Within PET-MAD-S 1.6 (machine-learned potential), HfZrW2Mo2 [Imm2] is found to have a formation energy of -0.14 eV per atom.